trigonal Ca2Y in P-3m1; r²SCAN (remark: the magnetic order is undecided); net magnetic moment μ: 0.00 μB/atom
rhombohedral Zn2Ga3RhO8 in R-3m; r²SCAN; net magnetic moment μ: 0.00 μB/atom